First-principles data

* MgSnP2 (Pmc2_1): r2SCAN density 3.41 g/cc, crystal binding energy relative to isolated atoms 3.33 eV atom⁻¹
* NaRh2NbO6 (P2_12_12_1): r2SCAN density 6.14 g/cc, signed distance to the hull of all other phases (positive above) 57 meV/atom, crystal binding energy relative to isolated atoms 5.30 eV atom⁻¹
* SnMo2O5 (P2_1/c): r2SCAN+rVV10 density 6.25 g/cc, signed distance to the hull of all other phases (positive above) 19 meV/atom, crystal binding energy relative to isolated atoms 5.68 eV atom⁻¹, Fermi-level density of states 0.10 per eV per atom
* Pb2S (P4/nmm): r2SCAN+rVV10 density 8.88 g/cc, signed distance to the hull of all other phases (positive above) 23 meV/atom, crystal binding energy relative to isolated atoms 3.52 eV atom⁻¹, Fermi-level density of states 0.18 per eV per atom
* BaFeN (Cmcm): r2SCAN density 5.03 g/cc, signed distance to the hull of all other phases (positive above) 93 meV/atom, crystal binding energy relative to isolated atoms 4.31 eV atom⁻¹
* NiGaAlS4 (P4_122): r2SCAN+rVV10 density 3.86 g/cc, crystal binding energy relative to isolated atoms 4.34 eV atom⁻¹
* MnGeO4 (I41md): r2SCAN+U density 5.70 g/cc, signed distance to the hull of all other phases (positive above) 1 meV/atom
* Sc4Zr5S9 (P-6m2): r2SCAN+rVV10 density 4.83 g/cc, signed distance to the hull of all other phases (positive above) 18 meV/atom, crystal binding energy relative to isolated atoms 6.14 eV atom⁻¹, Fermi-level density of states 0.23 per eV per atom
* calcium selenate (P-43m): r2SCAN density 3.42 g/cc, signed distance to the hull of all other phases (positive above) 162 meV/atom, crystal binding energy relative to isolated atoms 4.32 eV atom⁻¹ [expt.: CaSeO4 (tetragonal, I41/a): density 3.93 g/cm³]
* AlGe4 (R-3m): r2SCAN density 4.71 g/cc, signed distance to the hull of all other phases (positive above) 244 meV/atom, crystal binding energy relative to isolated atoms 3.58 eV atom⁻¹, Fermi-level density of states 0.35 per eV per atom
* Sc4Ni2In3Si (P2/m): r2SCAN density 5.91 g/cc, signed distance to the hull of all other phases (positive above) 38 meV/atom, crystal binding energy relative to isolated atoms 4.36 eV atom⁻¹, Fermi-level density of states 0.43 per eV per atom
* ZnHfN (Pc): r2SCAN density 11.11 g/cc, signed distance to the hull of all other phases (positive above) 55 meV/atom, crystal binding energy relative to isolated atoms 5.43 eV atom⁻¹, Fermi-level density of states 0.15 per eV per atom
* SrY2BiSe6 (P1): r2SCAN density 5.12 g/cc, signed distance to the hull of all other phases (positive above) 35 meV/atom, crystal binding energy relative to isolated atoms 4.41 eV atom⁻¹
* Cu4AlP2 (R-3m): r2SCAN+rVV10 density 5.80 g/cc, signed distance to the hull of all other phases (positive above) 224 meV/atom, crystal binding energy relative to isolated atoms 3.94 eV atom⁻¹, Fermi-level density of states 0.27 per eV per atom
* BPF6 (Pmmn): r2SCAN+rVV10 density 2.35 g/cc, signed distance to the hull of all other phases (positive above) 100 meV/atom, crystal binding energy relative to isolated atoms 4.58 eV atom⁻¹
* Co2Pd3 (R-3m): r2SCAN density 10.76 g/cc, signed distance to the hull of all other phases (positive above) 74 meV/atom, crystal binding energy relative to isolated atoms 4.30 eV atom⁻¹, Fermi-level density of states 0.97 per eV per atom